Computed values

| Crystal | Symmetry | Functional | Magnetic anisotropy constant [MJ/m³] | Magnetic anisotropy energy [meV per magnetic atom] |
|---|---|---|---|---|
| CaMnPtGe₂ | I4̄m2 | r2SCAN + SOC | 1.46 | 0.84 |